Calculations on gallium mononitride (P6<sub>3</sub>mc) (WZ phase, relaxed [2-1-10] tensile test, constant P = −2 GPa, σ and ε referenced to the hydrostatic state) with r²SCAN yield an ε<sub>trans</sub> (⊥ load, ⊥ [0001]) at ε<sub>axial</sub> = +1% of -0.3 %, an ε<sub>trans</sub> (⊥ load, ⊥ [0001]) at ε<sub>axial</sub> = +2.5% of -0.8 %, an ε<sub>trans</sub> (⊥ load, ⊥ [0001]) at ε<sub>axial</sub> = +5% of -1.6 %, an ε<sub>trans</sub> (⊥ load, ⊥ [0001]) at ε<sub>axial</sub> = +7.5% of -2.4 %, an ε<sub>trans</sub> (⊥ load, ⊥ [0001]) at ε<sub>axial</sub> = +10% of -3.2 % and an ε<sub>trans</sub> (⊥ load, ⊥ [0001]) at ε<sub>axial</sub> = +12.5% of -4.1 %.
Calculations on aluminium (Fm-3m) (under uniaxial tension along [221], all other stress components relaxed) with r²SCAN yield a transverse strain ε_[1-10] under an applied tensile strain of 1% of -0.2 %, a transverse strain ε_[1-10] under an applied tensile strain of 2.5% of -0.6 %, a transverse strain ε_[1-10] under an applied tensile strain of 5% of -1.0 %, a transverse strain ε_[1-10] under an applied tensile strain of 7.5% of -1.5 %, a transverse strain ε_[1-10] under an applied tensile strain of 10% of -1.8 % and a transverse strain ε_[1-10] under an applied tensile strain of 12.5% of -2.1 %.
Calculations on elemental silicon (Fd-3m) (relaxed [111] tensile loading at a fixed hydrostatic pressure of 8 GPa, with the pressurized crystal as the stress and strain reference) with r²SCAN yield a transverse strain ε_[1-10] under an applied tensile strain of 1% of -0.2 %, a transverse strain ε_[1-10] under an applied tensile strain of 2.5% of -0.6 %, a transverse strain ε_[1-10] under an applied tensile strain of 5% of -1.0 %, a transverse strain ε_[1-10] under an applied tensile strain of 7.5% of -1.5 %, a transverse strain ε_[1-10] under an applied tensile strain of 10% of -1.9 % and a transverse strain ε_[1-10] under an applied tensile strain of 12.5% of -2.3 %.
With r²SCAN, we obtain for titanium(III) nitride (Fm-3m) (under [110] uniaxial compressive stress) (remark: past the first instability in r2SCAN) a lateral strain in the [001] direction at 20% axial compression of 0.1 %, a lateral strain in the [001] direction at 22% axial compression of 0.4 %, a lateral strain in the [001] direction at 23% axial compression of 0.8 %, a lateral strain in the [001] direction at 23.5% axial compression of 0.9 %, a lateral strain in the [001] direction at 24% axial compression of 1.1 % and a lateral strain in the [001] direction at 25.1% axial compression of 1.5 %.
With r²SCAN, we obtain for gallium monoarsenide (F-43m) (under uniaxial tension along [110], all other stress components relaxed) a transverse strain ε_[001] under an applied tensile strain of 30% of -17.0 % and a transverse strain ε_[001] under an applied tensile strain of 32.5% of -19.5 %.
Calculations on indium monophosphide (F-43m) (under [111] uniaxial compressive stress) with r²SCAN yield a strain perpendicular to both the compression axis and [1-10] at 23.1% axial shortening of 6.9 %, a strain perpendicular to both the compression axis and [1-10] at 24% axial shortening of 7.2 % and a strain perpendicular to both the compression axis and [1-10] at 26% axial shortening of 8.1 %.
Calculations on tantalum(III) nitride (P-6m2) (WC-type crystal, [0001] compressive loading, cell otherwise free to relax) with r²SCAN (remark: past the first instability in r2SCAN) yield a strain perpendicular to both the compression axis and [2-1-10] at 22% axial shortening of 6.2 %, a strain perpendicular to both the compression axis and [2-1-10] at 24% axial shortening of 7.3 %, a strain perpendicular to both the compression axis and [2-1-10] at 25% axial shortening of 8.6 %, a strain perpendicular to both the compression axis and [2-1-10] at 25.5% axial shortening of 9.5 % and a strain perpendicular to both the compression axis and [2-1-10] at 26% axial shortening of 11.0 %.
With r²SCAN, we obtain for elemental tantalum (Im-3m) (under [111] uniaxial compressive stress) (remark: past the first instability in r2SCAN) a strain perpendicular to both the compression axis and [1-10] at 22% axial shortening of 8.2 %, a strain perpendicular to both the compression axis and [1-10] at 24% axial shortening of 8.9 %, a strain perpendicular to both the compression axis and [1-10] at 26% axial shortening of 9.5 %, a strain perpendicular to both the compression axis and [1-10] at 28% axial shortening of 10.2 % and a strain perpendicular to both the compression axis and [1-10] at 30% axial shortening of 10.9 %.
Calculations on MoSi2 (I4/mmm) (C11b structure, in compression along [001], other stresses relaxed) with r²SCAN yield a lateral strain in the [100] direction at 0.8% axial compression of 0.1 %, a lateral strain in the [100] direction at 2% axial compression of 0.4 %, a lateral strain in the [100] direction at 4% axial compression of 0.7 %, a lateral strain in the [100] direction at 6% axial compression of 1.1 %, a lateral strain in the [100] direction at 8% axial compression of 1.6 % and a lateral strain in the [100] direction at 10% axial compression of 2.1 %.
With r²SCAN, we obtain for copper (Fm-3m) (relaxed [100] tensile loading at a fixed hydrostatic pressure of 8 GPa, with the pressurized crystal as the stress and strain reference) (remark: past the first instability in r2SCAN) a transverse strain ε_[010] under an applied tensile strain of 40% of -7.0 %, a transverse strain ε_[010] under an applied tensile strain of 42.5% of -7.1 %, a transverse strain ε_[010] under an applied tensile strain of 45% of -7.2 % and a transverse strain ε_[010] under an applied tensile strain of 47.5% of -7.4 %.
Calculations on barium metatitanate (P4mm) (tetragonal perovskite structure, in tension along [100], other stresses relaxed) with r²SCAN (remark: in r2SCAN the structure is unstable, or nearly so, even before it's strained) yield an ε<sub>trans</sub> (⊥ load, ⊥ [010]) at ε<sub>axial</sub> = +1% of -0.5 %, an ε<sub>trans</sub> (⊥ load, ⊥ [010]) at ε<sub>axial</sub> = +2.5% of -1.2 %, an ε<sub>trans</sub> (⊥ load, ⊥ [010]) at ε<sub>axial</sub> = +5% of -2.1 %, an ε<sub>trans</sub> (⊥ load, ⊥ [010]) at ε<sub>axial</sub> = +7.5% of -2.8 %, an ε<sub>trans</sub> (⊥ load, ⊥ [010]) at ε<sub>axial</sub> = +10% of -3.3 % and an ε<sub>trans</sub> (⊥ load, ⊥ [010]) at ε<sub>axial</sub> = +12.5% of -3.8 %.
With r²SCAN, we obtain for In (I4/mmm) (body-centred tetragonal structure, in tension along [100], other stresses relaxed) (remark: in r2SCAN the structure is unstable, or nearly so, even before it's strained; past the peak, where the crystal may have given way) an ε<sub>trans</sub> (⊥ load, ⊥ [010]) at ε<sub>axial</sub> = +2.8% of -3.7 %.
Calculations on molybdenum (Im-3m) (under uniaxial tension along [221], all other stress components relaxed) with r²SCAN yield a transverse strain ε_[1-10] under an applied tensile strain of 15% of -4.1 %, a transverse strain ε_[1-10] under an applied tensile strain of 17.5% of -4.4 % and a transverse strain ε_[1-10] under an applied tensile strain of 20% of -4.6 %.
Calculations on cobalt disilicide (Fm-3m) (fluorite structure, [100] tension at a constant hydrostatic pressure of 8 GPa, other stress components relaxed, stress and strain relative to the hydrostatic state) with r²SCAN (remark: run without spin, though a magnetic state lies lower at the highest stress; past the first instability in r2SCAN) yield a transverse strain ε_[010] under an applied tensile strain of 30% of -8.0 %, a transverse strain ε_[010] under an applied tensile strain of 32.5% of -8.4 %, a transverse strain ε_[010] under an applied tensile strain of 35% of -8.7 %, a transverse strain ε_[010] under an applied tensile strain of 37.5% of -9.0 %, a transverse strain ε_[010] under an applied tensile strain of 40% of -9.3 % and a transverse strain ε_[010] under an applied tensile strain of 42.5% of -9.5 %.
With r²SCAN, we obtain for titanium disilicide (Fddd) (C54 structure, axes b < a < c, in compression along [001], other stresses relaxed) a lateral strain in the [100] direction at 12% axial compression of 1.5 % and a lateral strain in the [100] direction at 14% axial compression of 1.9 %.
With r²SCAN, we obtain for MgO (Fm-3m) (in tension along [111], other stresses relaxed) (remark: past the first instability in r2SCAN) a transverse strain ε_[1-10] under an applied tensile strain of 47.5% of 3.8 % and a transverse strain ε_[1-10] under an applied tensile strain of 50% of 4.2 %.
With r²SCAN, we obtain for C (Fd-3m) (in tension along [210], other stresses relaxed) an ε<sub>trans</sub> (⊥ load, ⊥ [001]) at ε<sub>axial</sub> = +15% of -0.2 % and an ε<sub>trans</sub> (⊥ load, ⊥ [001]) at ε<sub>axial</sub> = +17.5% of -0.2 %.
Calculations on aluminium nitride (P6<sub>3</sub>mc) (hexagonal wurtzite, compressive loading parallel to [2-1-10], cell otherwise free to deform) with r²SCAN yield a lateral strain in the [0001] direction at 12% axial compression of 1.8 % and a lateral strain in the [0001] direction at 14% axial compression of 2.1 %.
With r²SCAN, we obtain for ruthenium monoaluminide (Pm-3m) (relaxed [111] tensile loading at a fixed hydrostatic pressure of 4 GPa, with the pressurized crystal as the stress and strain reference) (remark: run without spin, though a magnetic state lies lower at the highest stress; past the first instability in r2SCAN) an ε<sub>trans</sub> (⊥ load, ⊥ [1-10]) at ε<sub>axial</sub> = +30% of -7.3 %.
Calculations on nickel monoaluminide (Pm-3m) (relaxed [100] tensile loading at a fixed hydrostatic pressure of 4 GPa, with the pressurized crystal as the stress and strain reference) with r²SCAN (remark: past the first instability in r2SCAN) yield a transverse strain ε_[010] under an applied tensile strain of 40% of -10.8 %, a transverse strain ε_[010] under an applied tensile strain of 42.5% of -11.0 %, a transverse strain ε_[010] under an applied tensile strain of 45% of -11.2 %, a transverse strain ε_[010] under an applied tensile strain of 47.5% of -11.3 %, a transverse strain ε_[010] under an applied tensile strain of 50% of -11.4 % and a transverse strain ε_[010] under an applied tensile strain of 52.5% of -11.6 %.
With r²SCAN, we obtain for Ga2O3 (C2/m) (β-gallia-type structure, axes b < c < a, β = 104°, in compression along [010], other stresses relaxed) (remark: past the first instability in r2SCAN) a lateral strain in the [100] direction at 24% axial compression of 10.8 %, a lateral strain in the [100] direction at 26% axial compression of 11.5 %, a lateral strain in the [100] direction at 28% axial compression of 11.9 % and a lateral strain in the [100] direction at 30% axial compression of 12.8 %.
Calculations on carborundum (P6<sub>3</sub>mc) (4H structure, tensile strain applied along [2-1-10], other strain components free to relax) with r²SCAN yield an ε<sub>trans</sub> (⊥ load, ⊥ [0001]) at ε<sub>axial</sub> = +15% of -3.2 %, an ε<sub>trans</sub> (⊥ load, ⊥ [0001]) at ε<sub>axial</sub> = +17.5% of -3.7 %, an ε<sub>trans</sub> (⊥ load, ⊥ [0001]) at ε<sub>axial</sub> = +20% of -4.3 %, an ε<sub>trans</sub> (⊥ load, ⊥ [0001]) at ε<sub>axial</sub> = +22.5% of -4.9 %, an ε<sub>trans</sub> (⊥ load, ⊥ [0001]) at ε<sub>axial</sub> = +25% of -5.6 % and an ε<sub>trans</sub> (⊥ load, ⊥ [0001]) at ε<sub>axial</sub> = +27.5% of -6.4 %.
With r²SCAN, we obtain for iridium (Fm-3m) (relaxed [100] tensile loading at a fixed hydrostatic pressure of 4 GPa, with the pressurized crystal as the stress and strain reference) (remark: past the first instability in r2SCAN) an ε<sub>trans</sub> (⊥ load, ⊥ [010]) at ε<sub>axial</sub> = +12.5% of -2.8 %, an ε<sub>trans</sub> (⊥ load, ⊥ [010]) at ε<sub>axial</sub> = +15% of -3.4 %, an ε<sub>trans</sub> (⊥ load, ⊥ [010]) at ε<sub>axial</sub> = +17.5% of -3.9 %, an ε<sub>trans</sub> (⊥ load, ⊥ [010]) at ε<sub>axial</sub> = +20% of -4.3 %, an ε<sub>trans</sub> (⊥ load, ⊥ [010]) at ε<sub>axial</sub> = +22.5% of -4.8 % and an ε<sub>trans</sub> (⊥ load, ⊥ [010]) at ε<sub>axial</sub> = +25% of -5.2 %.
Calculations on lithium metatantalate (R3c) (LiNbO<sub>3</sub>-type crystal, [10-10] compressive loading, cell otherwise free to relax) with r²SCAN (remark: past the first instability in r2SCAN) yield a lateral strain in the [-12-10] direction at 18% axial compression of 2.3 %, a lateral strain in the [-12-10] direction at 20% axial compression of 2.5 %, a lateral strain in the [-12-10] direction at 21% axial compression of 2.5 % and a lateral strain in the [-12-10] direction at 21.5% axial compression of 2.4 %.